| Formula | Space group | Method | Magnetic moment per atom [μB per atom] |
|---|---|---|---|
| CsKPd2Se4 | C2221 | r²SCAN+rVV10 | 0.00 |
| LaAc2Bi3Te2 | I4/mmm, #139 | r²SCAN | 0.00 |
| RbK4BH4 | P-4m2, #115 | GGA-PBEsol | 0.00 |
| SrSiH | Cmcm, #63 | r²SCAN+rVV10 | 0.00 |
| ZrBr2 | P63/mmc, #194 | rev-vdW-DF2 | 0.00 |
| NaOH | P21 | r²SCAN | 0.00 |
| CaCo2O4 | P2/m, #10 | r²SCAN | 0.00 |
| TlScO2 | P63/mmc, #194 | r²SCAN | 0.00 |
| Ru2Be | I4/mmm, #139 | r²SCAN | 0.00 |
| Mo4O11I2 | C2 | r²SCAN+rVV10 | 0.00 |
| Th3GeC | Cmcm, #63 | r²SCAN | 0.00 |
| Cs2Pb2O3 | R3m, #160 | r²SCAN+rVV10 | 0.00 |
| Y2Rh3Zn14 | R-3m, #166 | r²SCAN | 0.00 |
| RbNa2Sc(BO3)2 | P-3m1, #164 | BEEF-vdW | 0.00 |
| SbAs | P213, #198 | r²SCAN | 0.00 |
| AgAl2AsSe2 | I-4m2, #119 | r²SCAN+rVV10 | 0.00 |
| Ca2Pb7F18 | P42/mnm | GGA-PBEsol | 0.00 |
| NbSeCl | P63mc | optB86b-vdW | 0.00 |
| Ca2GaSi3 | R3m | r²SCAN | 0.00 |
| tetragonal PtO | - | GGA-PBE | 0.00 |
| Na2VO2N | C2/c, #15 | r²SCAN+rVV10 | 0.00 |
| Y3CI4 | C2/m, #12 | r²SCAN+rVV10 | 0.00 |
| ordered TiSe0.5S0.5 | P-6m2, #187 | r²SCAN | 0.00 |
| MgHF | Cmmm, #65 | HSE06 | 0.00 |